First-principles data

[r2SCAN meta-GGA] ScPdGa in P-62m: formation energy per atom = -0.91 eV atom⁻¹
[r2SCAN meta-GGA] SrVZnF6 in P312: formation energy per atom = -3.27 eV atom⁻¹
[r²SCAN+SOC] RuAl6Si2 in P-62m: formation energy per atom = -0.17 eV atom⁻¹
[SevenNet-l3i5+D3(BJ) (machine-learned potential)] Sb2SnTeSe4 in P1: formation energy per atom = -0.14 eV atom⁻¹
[vdW-DF-cx] TiPd4 in I4/m (remark: doubtful: it includes the strain energy of another functional's geometry): formation energy per atom = -0.50 eV atom⁻¹
[r2SCAN meta-GGA] Al7P4As3 in R3: formation energy per atom = -0.69 eV atom⁻¹
[HSE06+D3(BJ)] ordered GaSe0.75S0.25 in C2/m (remark: doubtful: it includes the strain energy of another functional's geometry): formation energy per atom = -0.70 eV atom⁻¹
[vdW-DF3-opt2] Pb4Sn4Se2TeS5 in Pm (remark: doubtful: it includes the strain energy of another functional's geometry): formation energy per atom = -0.53 eV atom⁻¹
[r2SCAN meta-GGA] La5YBi2Te4 in C2: formation energy per atom = -1.63 eV atom⁻¹
[HSE06 hybrid DFT] Ti2CrMnO8 in Cm: formation energy per atom = -2.43 eV atom⁻¹
[GGA-PBEsol] V3Ir5 in Amm2: formation energy per atom = -0.50 eV atom⁻¹
[GGA-PBEsol] Mg4SiGeO8 in P3m1: formation energy per atom = -2.58 eV atom⁻¹
[GGA-PBEsol] ZrTaN3 in Pnma: formation energy per atom = -1.40 eV atom⁻¹
[GGA-PBEsol] CaCrMoO6 in Cm: formation energy per atom = -2.22 eV atom⁻¹
[r²SCAN+rVV10] AuAlS2 in P2/c: formation energy per atom = -0.86 eV atom⁻¹
[SevenNet-l3i5 (machine-learned potential)] NbPdTe2 in P21/c (remark: doubtful: it includes the strain energy of another functional's geometry): formation energy per atom = -0.45 eV atom⁻¹
[PET-OMat-S (machine-learned potential)] FePd8Cu2 in C2/m: formation energy per atom = -0.09 eV atom⁻¹
[SOGGA] LaPd3Ge in Imma: formation energy per atom = -0.70 eV atom⁻¹
[SCAN] MgBe2P2 in P-3m1 (remark: doubtful: it includes the strain energy of another functional's geometry): formation energy per atom = -0.59 eV atom⁻¹
[vdW-DF-C09] HfAuN in R-3m (remark: doubtful: it includes the strain energy of another functional's geometry): formation energy per atom = -1.30 eV atom⁻¹
[MACE-MPA-0 (machine-learned potential)] SrCoNiP2 in I-4m2: formation energy per atom = -0.81 eV atom⁻¹
[rev-vdW-DF2] NbW4S5Se5 in Cm, 2D sheet, 1 ML (remark: doubtful: it includes the strain energy of another functional's geometry): formation energy per atom = -0.74 eV atom⁻¹
[r²SCAN+D3(BJ)] TiMoSe4 in Cm: formation energy per atom = -0.89 eV atom⁻¹
[BEEF-vdW] Ti2Bi in I4/mmm (remark: doubtful: it includes the strain energy of another functional's geometry): formation energy per atom = -0.09 eV atom⁻¹
[PET-MAD-S 1.6 (machine-learned potential)] Ru3GeSi2 in P4/mmm: formation energy per atom = -0.51 eV atom⁻¹
[optB86b-vdW] VSiGe in P3112 (remark: doubtful: it includes the strain energy of another functional's geometry): formation energy per atom = -0.30 eV atom⁻¹
[rev-vdW-DF2] TaTiVSnS8 in P2/m: formation energy per atom = -0.98 eV atom⁻¹
[PET-MAD-S 1.6 (machine-learned potential)] Cd2Hg3S2Se3 in Cm: formation energy per atom = -0.46 eV atom⁻¹
[MACE-MPA-0 (machine-learned potential)] galena (lead sulfide) in Fm-3m: formation energy per atom = -0.54 eV atom⁻¹; vs lab value: formation enthalpy -0.5203 eV/atom (298 K)
[GGA-PBEsol] TiVWMn in F-43m: formation energy per atom = -0.13 eV atom⁻¹
[r²SCAN+D3(BJ)] Sn2Se3 in R-3m: formation energy per atom = -0.43 eV atom⁻¹
[optB88-vdW] IrRhPt4Al8 in P2/m (remark: doubtful: it includes the strain energy of another functional's geometry): formation energy per atom = -1.02 eV atom⁻¹